| Formula | Space group | Case | Functional | Em(Li_i) [eV] |
|---|---|---|---|---|
| FeF3 | P6322 | ion: Li, by: interstitial, directions: 1 | r2SCAN+U (on a learned potential's structures, which DFT didn't relax again where its forces were small, with any size correction from that potential's own relaxations) | 0.37 |